Simulation summary

## 1T'''-MoS2 (P31m)
r²SCAN+D4 results
density: 4.79 g/cm³
energy above competing phases: 190 meV/atom
measured: MoS2 (hexagonal, molybdenite, P63/mmc): density = 5.06 g/cm³ (288 K)

## CeMg2Si2-type BaPd2As2
r2SCAN results
density: 7.45 g/cm³
energy above competing phases: -14 meV/atom
cohesive energy: 4.05 eV/atom
states at Fermi level: 0.25 per eV per atom

## Li3SbS4 (lithium tetrathioantimonate) (No. 31)
r2SCAN results
density: 2.56 g/cm³
energy above competing phases: -30 meV/atom
cohesive energy: 3.38 eV/atom

## Au3Cd (No. 194)
PBEsol results
density: 16.71 g/cm³
states at Fermi level: 0.26 per eV per atom

## CuCrO2 (copper(I) chromite) (No. 194)
r²SCAN+U results
density: 5.62 g/cm³
energy above competing phases: -50 meV/atom

## ordered Cs0.5Na0.5P (No. 19)
r²SCAN+rVV10 results
density: 3.17 g/cm³
energy above competing phases: 66 meV/atom
cohesive energy: 2.75 eV/atom

## Ca3InN (No. 221)
r²SCAN+rVV10 results
density: 3.50 g/cm³
energy above competing phases: 50 meV/atom
cohesive energy: 3.62 eV/atom
states at Fermi level: 0.57 per eV per atom

## LiSn2 (No. 123)
r2SCAN results
density: 5.87 g/cm³
energy above competing phases: 33 meV/atom
cohesive energy: 2.89 eV/atom
states at Fermi level: 0.36 per eV per atom

## Na15Pb4 (No. 220)
r2SCAN results
density: 3.39 g/cm³
energy above competing phases: -22 meV/atom
cohesive energy: 1.66 eV/atom
states at Fermi level: 0.44 per eV per atom

## K2MnP2 (Ibam)
r2SCAN results
density: 2.34 g/cm³
energy above competing phases: 123 meV/atom
cohesive energy: 2.86 eV/atom
states at Fermi level: 0.19 per eV per atom

## kotulskite (palladium monotelluride) (No. 194)
rev-vdW-DF2 results
density: 8.95 g/cm³
states at Fermi level: 0.52 per eV per atom
measured: density = 9.18 g/cm³ (kotulskite, nickeline type)

## Tl3V5O14 (No. 157)
PBEsol results
density: 5.09 g/cm³